r²SCAN gives SnCdO<sub>2</sub> (space group P4mm, No. 99) (remark: doubtful: it includes the strain energy of another functional's geometry) a formation energy of -1.11 eV per atom. GGA-PBEsol gives WP (space group Fm-3m, No. 225) a formation energy of 0.34 eV per atom. PBE+D3(BJ) predicts that Hg<sub>2</sub>ZnSe<sub>3</sub> (space group C2, No. 5) has a formation energy of -0.28 eV per atom. GGA-PBE gives ordered PbS<sub>0.5</sub>Se<sub>0.5</sub> (space group Pmm2, No. 25) a formation energy of -0.55 eV per atom. GGA-PBEsol predicts that PbGeSTe (space group Pmm2, No. 25) has a formation energy of -0.22 eV per atom. vdW-DF-cx predicts that Li<sub>2</sub>CuBi (space group Fm-3m, No. 225) has a formation energy of -0.17 eV per atom. When Na2SO4 (Fddd) is measured, the formation enthalpy is -1384.5 kJ/mol (298 K). GGA-PBE gives thenardite (Na<sub>2</sub>SO<sub>4</sub>) (space group Fddd, No. 70) a formation energy of -1.83 eV per atom. As measured, Ga2O3 (C2/m) has a formation enthalpy of -1080 kJ/mol (298 K). GGA-PBEsol gives α-Ga<sub>2</sub>O<sub>3</sub> (space group R-3c, No. 167) a formation energy of -1.93 eV per atom. PBE+D3(BJ) gives AlB<sub>3</sub>As<sub>4</sub> (space group P-6m2, No. 187) a formation energy of 0.71 eV per atom. PET-OMAD-S (machine-learned potential) gives CaHfAu<sub>8</sub>Sb<sub>4</sub> (space group C2/m, No. 12) a formation energy of -0.17 eV per atom. GGA-PBEsol gives Ca<sub>4</sub>PdO<sub>6</sub> (space group R-3c, No. 167) (remark: doubtful: it includes the strain energy of another functional's geometry) a formation energy of -2.40 eV per atom. rev-vdW-DF2 predicts that B2NAs (space group P-6m2) has a formation energy of 0.68 eV per atom. PBE+D3(BJ) gives SbInSe2Te (space group R3m) a formation energy of -0.29 eV per atom. PET-OMAD-S (machine-learned potential) predicts that Hg<sub>5</sub>ZnS<sub>5</sub>Se (space group P2, No. 3) has a formation energy of -0.29 eV per atom. optB88-vdW gives InCu<sub>3</sub>O<sub>2</sub> (space group Pmma, No. 51) a formation energy of -0.50 eV per atom. GGA-PBEsol gives AgIn (space group Fd-3m, No. 227) a formation energy of 0.09 eV per atom. LDA gives HfTi<sub>2</sub>ZrN<sub>4</sub> (space group P2/m, No. 10) (remark: doubtful: it includes the strain energy of another functional's geometry) a formation energy of -2.13 eV per atom. MACE-MPA-0 (machine-learned potential) gives Mg₂PrCu₉ (space group P6₃/mmc) a formation energy of -0.16 eV per atom. GGA-PBEsol gives NbW (space group P3m1, No. 156) a formation energy of 0.36 eV per atom. SevenNet-l3i5 (machine-learned potential) gives MgAgZnGe (space group F-43m, No. 216) a formation energy of 0.02 eV per atom. When Rb2TiCl6 (Fm-3m) is measured, the formation enthalpy is -1767 kJ/mol. BLYP predicts that vacancy-ordered double perovskite Rb2TiCl6 (space group Fm-3m) has a formation energy of -2.06 eV per atom. r²SCAN predicts that ordered CsBr<sub>0.5</sub>I<sub>0.5</sub> (space group P4/mmm, No. 123) has a formation energy of -2.00 eV per atom. GGA-PBE predicts that GaAl<sub>4</sub>PAs<sub>4</sub> (space group R3m, No. 160) has a formation energy of -0.48 eV per atom. As measured, NbN (phase not stated) has a formation enthalpy of -236.4 kJ/mol (298.15 K). MACE-MPA-0 (machine-learned potential) predicts that NbN (space group P63mc) has a formation energy of -0.77 eV per atom.